Task: estimate the HSE06 result for ordered Ge0.5Si0.5O2 (No. 152).
Answer: calculated direct band gap 6.55 eV and calculated Eg (with SOC) 6.45 eV

Task: estimate the r²SCAN result for Sc4SiS3 (No. 139).
Answer: incompressibility 97 GPa

Task: estimate the r²SCAN result for UNbC2 (No. 166).
Answer: density ρ 11.30 g/cc, energy above the convex hull of competing phases -72 meV atom⁻¹, cohesive energy 7.33 eV atom⁻¹ and density of states at the Fermi level 0.73 per eV per atom

Q: What does r²SCAN+rVV10 give for the (01-1) surface of BiZrO4 (No. 2) (remark: about 0.4 eV less on a face of like energy)?
A: The CBM depth below vacuum (semi-local functional) is 4.83 eV and the ionisation potential from a semi-local functional is 6.15 eV.

In experiments on CaCl2 (hydrophilite, Pnnm), the formation enthalpy is -795.8 kJ/mol (298.15 K).
Q: What does r²SCAN give for calcium chloride (No. 61)?
A: The formation energy is -2.7 eV atom⁻¹.

Q: What does r²SCAN+rVV10 give for the (0001) surface of LiGe3AsTe5 (No. 160) (remark: may be polar)?
A: The E_surf is 0.5 J/m^2.

Task: estimate the G₀W₀@r²SCAN (with r²SCAN's spin-orbit coupling added) result for Cs5P2I (No. 140).
Answer: calculated spin-orbit-corrected G0W0 minimum direct gap 1.32 eV and calculated difference between the direct and fundamental band gaps (G0W0+SOC) 0.27 eV

Task: estimate the r²SCAN+rVV10 result for KSn2Br5 (No. 140).
Answer: formation energy -1.1 eV atom⁻¹

Task: estimate the r²SCAN+rVV10 result for ordered ZnTe0.8Se0.2 (No. 82).
Answer: incompressibility 55 GPa

Task: estimate the HSE06 result for La15YMo8O48 (No. 8).
Answer: calculated Eg (with SOC) 5.00 eV, density ρ 5.31 g/cc and energy above the convex hull of competing phases 64 meV atom⁻¹

Task: estimate the r²SCAN result for the (20-1) surface of Cu8Ga7AsO16 (No. 12).
Answer: E_surf 0.6 J/m^2

Q: What does r²SCAN, with faces that a learned potential relaxed and DFT didn't give for palladium metaarsenate (No. 162)?
A: The formation energy of a 5 nm nanoparticle from MLIP-relaxed slabs (no DFT relaxation) is -0.991 eV atom⁻¹.